Calculations on VSCl [C2/m, no. 12] with HSE06+D3 yield a formation energy of -1.45 eV/atom. With r2SCAN, we obtain for Co2AlGe2 [P3m1, no. 156] a volume of 13.1 Å³/atom. Calculations on Li on In's site in InGa4Sb5 [R3m] with the study of a defect (r²SCAN+rVV10, against HSE06's band edges) yield a defect's formation energy in mid-gap, under the growth that favours it of 0.77 eV. Calculations on Nb18ZnSi6C5 [C2/m, no. 12] (no spin) with r2SCAN yield a volume of 14.8 Å³/atom. Calculations on Mn3Co4Ge (114) [I4/mmm, no. 139] with r2SCAN yield a work function of 4.43 eV. With r²SCAN+U, we obtain for Sr16Mn8O29 [P1, no. 1] a largest atomic moment of 3.19 μB, a magnetisation of 0.00 T and a lead of parallel spins over the best other order of -27 meV per magnetic atom. With r2SCAN, we obtain for YNiSi3 [Cmmm] a formation energy of -0.71 eV/atom. Calculations on Ca2Zr3O8 [C2/m, no. 12] with HSE06 yield a volume of 14.3 Å³/atom.